According to DFT-r2SCAN, Al-site Mn in w-aluminium nitride (most favourable atomic arrangement for each defect charge) (remark: not checked against measurements) has a relaxation volume in charge state +1 with the Fermi level at the valence band maximum of 0.9 Å³, a trace of the relaxation volume tensor for q = +1, EF at the CBM of 7.6 Å³, a dΔE_f/dε for (001) in-plane biaxial strain (positive in tension), q = +1, εF = 0 at the VBM of 36 meV/%, a lowest slope of formation energy vs. tensile strain among defect orientations, uniaxial stress along [100], charge +1, Fermi level at the valence band maximum of -25 meV/% and an upper limit over orientations of the formation energy vs. tensile strain slope, uniaxial stress along [100], charge +1, Fermi energy at the valence band edge of 32 meV/%. At the r2SCAN+rVV10//rev-vdW-DF2 level, the elementary step CHCHCHC* → CCHCHC* + H* at the N/Ti-terminated (100) surface of TiN (remark: the same calculation in rev-vdW-DF2 missed its lab check) shows a forward barrier Ea,fwd, referenced to the adsorbed reactant of 1.48 eV. According to PBEsol ΔSCF on r2SCAN+rVV10 geometries, a surface Si atom (bonded to H and 2 Si, and to Si of the adsorbate; 0.1 Å above the adsorbate-free surface's top heavy atom; one of 2 alike) beside reacted SiF2 (inserted into a surface Si-Si bond) on Si(100)-(2×1) with two H atoms per dimer, one at each end (surface coverage 0.85 nm⁻²) (remark: its lab check passed, but had no case like this; other products may be lower) has a Si 2p3/2 core-level binding energy (CLBE, from the surface's pre-adsorption vacuum level, aligned to one measured peak) of 104.19 eV and a Si 2p3/2 core-level shift with respect to the substrate line of 0.20 eV. At the r2SCAN+rVV10//rev-vdW-DF2 level, cyclo[C(CH2CH3)CH2CH2CH2CH]/RuAl(100) adsorption system (Al-terminated surface) (remark: the same calculation in rev-vdW-DF2 missed its lab check) shows a ΔE_ads (negative for stable adsorption) of -0.81 eV and an E_form using CH4 gas and H2 gas as references of 5.85 eV. At the DFT-HSE06 level, H_i near the a-Al2O3/a-InGaZnO4 interface (0.1 Å inside a-Al2O3 from interface 2, coordinated by 1 O (q = +1) or 1 Ga (q = -1)) (remark: one site in one model; one charge is only metastable; the H stays a proton, with its electrons on the stack's own atoms; this method missed its lab check; includes rebonding) shows a vertical trap level ET − EV(a-InGaZnO4) for charge -1 → 0 of 0.45 eV, an E_relax after vertical transition (-1 → 0) of 2.33 eV and a total mass-weighted displacement, 0/-1 of 5.5 amu^½ Å. At the r2SCAN+rVV10 with HSE06 band edges level, Cd-site Ni in wurtzite cadmium monosulfide (remark: less sure for a partly filled d or f shell; a charge may not be stable; this method missed its lab check) shows a (0/1-) CTL above the VBM of 2.17 eV and a (0/1-) CTL below the CBM of 0.06 eV. At the transition-state theory on r2SCAN+rVV10 level, hexamethyldisilazane adsorbed on amorphous Si3N4 film surface with NH2 and NH site densities of 4.3 and 4.3 nm⁻², respectively (A = 1.16 nm² per cell) (remark: not checked against measurements; one patch of a glass that a learned potential made; the slab has a lower form) shows a kB T² d ln k_des/dT for molecular desorption at 250 °C of 0.71 eV, a log₁₀ of the Arrhenius prefactor for desorption of the intact molecule, in s⁻¹, at 250 °C of 18.2, a log10 of the rate constant for non-dissociative desorption in s⁻¹ at 150 °C of 9.8, a log10 of the rate constant for non-dissociative desorption in s⁻¹ at 250 °C of 11.4 and a log10 of the rate constant for non-dissociative desorption in s⁻¹ at 350 °C of 12.5. According to r2SCAN ΔSCF, a Zn atom (neighbours O at 1.93, 1.98 and 2.02 Å; H at 1.66 Å; nearest metal Ga at 2.89 Å; 1.66 Å from the defect) at interstitial H (charge -1; as H on metal; nearest metals Zn at 1.7 Å, Zn at 1.7 Å, Ga at 2.2 Å, In at 2.8 Å and In at 3.0 Å) in amorphous InGaZnO4 (remark: not checked against measurements; a learned potential made the glass; usually not the lowest form at this charge; without the cell's charged background, about 0.2 eV higher per unit of positive charge) has a ΔBE(Zn 2p) relative to the Zn mean in the defect-free film of 0.13 eV. At the RPBE//rev-vdW-DF2 level, the reaction SiH3OCH(CH2N(CH3)2)(CH3)* → SiH2OCH(CH2N(CH3)2)(CH3)* + H* on Ni/Si-terminated NiSi(111) (remark: the saddle has no imaginary mode on a rigid slab; it probably has a faster way to split; DFT didn't follow the whole path; the reactant is unbound in this method, so this means little) shows a forward barrier Ea,fwd, referenced to the adsorbed reactant of 0.69 eV. At the LAK on r2SCAN geometries level, an In atom (bonded to 5 O at 2.05 to 2.25 Å) (the higher in coupling of 2 such) in amorphous multicomponent oxide with In, Ga and Zn cations in a mole ratio of 4:2:3 (quenched structure 6, no defects) (remark: such values missed their lab check, which had only other elements; a learned potential made the glass) shows a ¹¹⁵In quadrupolar coupling constant C_Q of 204 MHz. At the PBEsol (partly with r2SCAN force constants) + T-matrix and Boltzmann transport level, Si-site Bi in 3C-carborundum (charge state +1, free-carrier scattering neglected, defect concentration 1 × 10²⁰ cm⁻³) (remark: the same calculation in r2SCAN missed its lab check on dopants that give free carriers; the defect's scattering is probably a little low; from a small supercell, whose images affect the defect strongly) shows a κL reduction at 300 K of 67 % and an added lattice thermal resistivity Δ(1/κL) at 300 K of 4.2 m K/kW. According to transition-state theory on r2SCAN+rVV10, RuO4 adsorbed on pristine Pt(111) (1.07 nm² supercell, gas pressure 10 Pa) (remark: a structure isn't fully relaxed; its electronic state is in doubt) has a log₁₀ of the equilibrium fractional surface coverage of the undissociated molecule at 250 °C, reactions excluded of 0.0. According to rev-vdW-DF2, O in place of one Ti atom 4.0 Å below the Al-terminated Al3Ti(110) surface (O relaxes off the site) has a h_O above the clean-surface top atomic plane of -2.73 Å, a Δr(O) relative to the lattice site of 1.87 Å, a nearest O–Al separation of 1.87 Å, a nearest O–Ti separation of 2.23 Å, a Bader charge on O of -1.74 e and a maximum atomic displacement d_max in the host of 0.25 Å. At the rev-vdW-DF2 level, CH3CH2OH* + F* -> CH3CH2O* + HF* on Ru (0001) (remark: not checked against measurements) shows a surface reaction energy ΔE, each adsorbate in its own cell of 0.04 eV. According to ωB97X-D3(BJ) (ωB97X-V for some structures), the gas-phase oxidative addition MoCp(CO)(NO) + CH3OH → MoH(CH3O)Cp(CO)(NO) has a ΔrS(298 K, 1 bar) of -172.9 J/(mol K) and a zero-point energy difference (products minus reactants) of -2.0 kJ/mol. According to optB88-vdW//rev-vdW-DF2, dissociation of surface-bound cyclo[CH(SiCl3)CHCHCHCH] into cyclo[CH(SiCl2)CHCHCHCH]* and Cl* on NbSi2(10-12) terminated by Si (remark: not checked against measurements) has a surface reaction energy ΔE, each adsorbate in its own cell of -0.82 eV.